DFT results

ZnCd₃S₃Se (Pm, #6), +1.5% axial strain in the [010] direction by DFT (LDA) => harmonic average of the effective mass of holes over crystal directions 0.343 m_e, strain energy 0.815 meV atom⁻¹, uniaxial stress σ (positive in tension) 0.767 GPa
TaHfC (R3m, #160) by DFT-PBE (remark: doubtful: it includes the strain energy of another functional's geometry) => heat of formation -0.59 eV atom⁻¹
SnTiSr₂O₆ (P4/m, #83), at the lattice parameters of Sr₂HfSnO₆ by DFT-PBE => computed energy band gap 1.89 eV
BaAl2HfO6 (I-42m) by DFT-r2SCAN => harmonic average of the effective mass of holes over crystal directions 1.018 m_e
Ta₂LaNaO₇ (P4/mmm, #123) by SevenNet-l3i5 (machine-learned potential) => lowest ω_opt(Γ) (< 0 if imaginary) -118.0 cm⁻¹
cubic Laves phase Ir₂La by PET-OMat-S (machine-learned potential) => heat of formation -0.73 eV atom⁻¹
Sn₂VSc (Pmn2₁, #31), non-spin-polarized by DFT-r2SCAN (remark: doubtful: it includes the strain energy of another functional's geometry) => relative energy vs. FM start 372.4 meV per V atom
monoclinic Nb6C5 (C2/m), -1.2% biaxial strain in the (001) plane by DFT-PBEsol => electronic DOS in a window of about ±0.4 eV centered on the Fermi energy 0.334 states/eV per atom, strain energy 5.986 meV atom⁻¹, average in-plane stress (σxx + σyy)/2 (tensile > 0) -6.344 GPa
fluorite-type platinum dialuminide (Fm3̄m, #225), (001) biaxial strain, ε = +2% by MS2 => electronic DOS in a window of about ±0.2 eV centered on the Fermi energy 0.393 states/eV per atom, ⟨vF⟩ 9.947 10⁵ m/s
PbGeO₂ (Cm, #8), at p = 0.5 GPa by HSE06@PBE => computed energy band gap 2.26 eV
Pb₂TeS (P4/mmm, #123) by SevenNet-l3i5 (machine-learned potential) => volume 31.5 A^3/atom
NbTaC₂ (P4/mmm, #123) by DFT-r2SCAN => electronic DOS in a window of about ±0.2 eV centered on the Fermi energy 0.323 states/eV per atom, ⟨vF⟩ 8.962 10⁵ m/s, GH 208.9 GPa, polycrystalline Young's modulus (Hill) 516.4 GPa, elastic modulus C11 586.6 GPa, elastic modulus C12 230.0 GPa
In5AlP2As4 (Pm) by DFT-PBE => volume 27.4 A^3/atom
Ca3Cu2O4Cl2 (I4/mmm), -1% biaxial strain in the (001) plane by DFT-PBE => volume 15.0 A^3/atom
C14 Laves phase NbFe2 (P63/mmc), -3% biaxial strain in the (0001) plane by DFT-PBEsol (remark: doubtful) => volume 12.0 A^3/atom
Ti₃W₃ZrHfSi₈ (Pmm2, #25), (001) biaxial strain, ε = +2.4% by DFT-PBE => electronic DOS in a window of about ±0.4 eV centered on the Fermi energy 0.550 states/eV per atom, average in-plane stress (σxx + σyy)/2 (tensile > 0) 5.699 GPa
SnSi₂O₆ (C2, #5), (001) biaxial strain, ε = -0.8% by DFT-PBE => volume 14.7 A^3/atom
Mo₃S₄Te₂, 2D sheet, εxx = +1.6%, other strain components zero, x ∥ shortest lattice vector by DFT-PBEsol (remark: doubtful) => conduction band minimum below the vacuum level 3.52 eV
NbTlC₂ (P6₃mc, #186) by MACE-MPA-0+D3(BJ) (machine-learned potential) => elastic modulus C44 9.63 GPa, VRH Poisson's ratio 0.361, polycrystalline longitudinal elastic wave velocity vl 3.525 km s⁻¹, polycrystalline shear wave velocity 1.644 km s⁻¹, Debye characteristic temperature from elastic data 218.6 K
GeSi₂N₄ (R3m, #160), +2.4% axial strain in the [11̄00] direction by DFT-PBE => average transverse strain -0.399 %
hafnium trichloride (R3̄, #148) by PET-OMAD-S (machine-learned potential) (remark: doubtful: it includes the strain energy of another functional's geometry) => heat of formation -1.70 eV atom⁻¹ [measured: HfCl3 (phase not stated): formation enthalpy = -778 kJ/mol, or -2.02 eV/atom]
Ti3VO8 (P-4m2), +3% uniaxial strain along [001] by DFT-PBE => unit-cell edge length a 3.754 angstrom, cell length c 9.919 angstrom, calculated density 3.831 g/cc, average nearest-neighbor distance ⟨dNN⟩ 1.932 angstrom, minimum first-shell coordination distance d_min of O 1.920 angstrom, longest O–neighbour distance in the first coordination sphere 2.046 angstrom
SnInAg₅Sb (Pmm2, #25), (001) biaxial strain, ε = -1.5% by DFT-PBEsol (remark: doubtful) => unit-cell edge length a 4.767 angstrom, lattice parameter b 6.088 angstrom, longest Sn–neighbour distance in the first coordination sphere 3.207 angstrom
Co₂NiNb (P4/mmm, #123) by DFT-PBEsol => magnetic moment 0.18 Bohr magnetons per atom